DFT results

r2SCAN+rVV10 predicts that a vacuum-separated HfO$_2$ (111) slab containing 6 cation layers and constructed from the monoclinic structure (space group P21/c) (clean surfaces, 1 substitutional Ti for Hf in a 49 Å² lateral cell, dopants at the film centre) (remark: not checked against measurements; the k-mesh can miss a band edge) has an IP (surface with the higher vacuum level) of 7.18 eV, a depth of the valence band maximum below the lower of the two surface vacuum levels of 6.97 eV, an electron affinity of the surface with the higher vacuum level of 4.08 eV, an E$_{EA}$ on the low-vacuum-level side of the slab of 3.88 eV and a calculated energy gap (counting any surface states) of 3.09 eV. rev-vdW-DF2 gives H$_2$* → 2 H* on Al-terminated Al$_3$Ta(110) with 10.0 C atoms per nm² preadsorbed (slab area 1.4 × 10⁻¹⁴ cm² per cell) (remark: this method missed its lab check on clean surfaces' barriers; the surface itself rearranges; the layer rearranges into a lower form than its reference; counts from the reactant's rearranged layer; may include a further rebuilding of the surface; the products may have a lower form, or attract; a lower path may have been missed) a reverse reaction barrier with respect to separately adsorbed products of 1.15 eV.